Calculated properties

Neutral Vac_Cd in MgCdZn4S6 (space group R3m) (48-atom supercell, referenced to the pure elements) was studied in r²SCAN (remark: doubtful), where its defect formation enthalpy ΔHf equals 4.00 eV.

Within r2SCAN+SOC, a neutral Ag interstitial in SrAg2BiF8 (space group P-1) (36-atom cell, from the pure elements) (remark: doubtful: it includes the strain energy of another functional's geometry) is found to have a defect formation enthalpy ΔHf of 0.20 eV.

Within HSE06, neutral Vac_Mn (site 1 of 2) in Rb2Mn3Se4 (space group Ibam) (36-atom supercell, referenced to the pure elements) (remark: not the ground state; doubtful: it includes the strain energy of another functional's geometry) is found to have a defect formation enthalpy ΔHf of 3.80 eV.

Within HSE06, neutral H_i in Cs3MnH5 (space group I4/mcm) (36-atom supercell, referenced to the pure elements) (remark: doubtful: it includes the strain energy of another functional's geometry) is found to have a defect formation enthalpy ΔHf of 0.48 eV.

Neutral Vac_Ru (next to 8 Ti) in Ti2Ru3Ga (space group P4/mmm) (24-atom supercell, referenced to the pure elements) was studied in r2SCAN+SOC, where its defect formation enthalpy ΔHf equals 3.24 eV.

Within r2SCAN+SOC, neutral Vac_Ta (next to 6 Ru and 8 Ta) in Ta2Ru (space group Cmcm) (in the ruthenium-rich limit, using a cell of 36 atoms) (remark: doubtful: it includes the strain energy of another functional's geometry) is found to have a defect formation enthalpy ΔHf of 1.62 eV.

Within HSE06, neutral Vac_Au (12-fold site) in SrAu3Sn2 (space group P-1) (24-atom supercell, referenced to the pure elements) (remark: doubtful: it includes the strain energy of another functional's geometry) is found to have a defect formation enthalpy ΔHf of 0.35 eV.

Neutral Au_Ba in Ba2Au5As3 (space group P-4m2) (30-atom supercell, referenced to the pure elements) was studied in HSE06 (remark: doubtful: it includes the strain energy of another functional's geometry), where its defect formation enthalpy ΔHf equals 3.29 eV.

Within BEEF-vdW, neutral Vac_O (site 3 of 4) in LaTi2AlO6 (space group Pmc2_1) (40-atom supercell, referenced to the pure elements) (remark: doubtful: it includes the strain energy of another functional's geometry) is found to have a defect formation enthalpy ΔHf of 6.02 eV.

Neutral Vac_Pd in Sr2Pd4Zn5 (space group Fmmm) (33-atom supercell, referenced to the pure elements) was studied in SCAN+rVV10 (remark: doubtful: it includes the strain energy of another functional's geometry), where its defect formation enthalpy ΔHf equals 1.70 eV.

A neutral Pt-on-Pd antisite in ScPtPd2 (space group P4/mmm) (32-atom cell, from the pure elements) was studied in PBEsol, where its defect formation enthalpy ΔHf equals -0.26 eV.

Within HSE06, neutral Vac_Ta in Ta2NbRu (space group Fm-3m) (32-atom supercell, referenced to the pure elements) (remark: doubtful: it includes the strain energy of another functional's geometry) is found to have a defect formation enthalpy ΔHf of 4.34 eV.

A neutral Sc vacancy in Sc3O (space group P63/mcm) (24-atom cell, Sc-rich) was studied in r²SCAN, where its defect formation enthalpy ΔHf equals 2.29 eV.

Neutral Vac_Au (site 2 of 4) in Ca3Au8Si3 (space group P-1) (28-atom supercell, referenced to the pure elements) was studied in PET-OMat-S (machine-learned potential), where its defect formation enthalpy ΔHf equals 0.98 eV.

Neutral Vac_K in RbKSe5 (space group Cm) (28-atom supercell, referenced to the pure elements) was studied in LDA (remark: doubtful: it includes the strain energy of another functional's geometry), where its defect formation enthalpy ΔHf equals 3.23 eV.

Neutral N_i in MgPd3Au12 (space group P4/mmm) (32-atom supercell, referenced to the pure elements) was studied in vdW-DF3-opt2 (remark: doubtful: it includes the strain energy of another functional's geometry), where its defect formation enthalpy ΔHf equals 2.56 eV.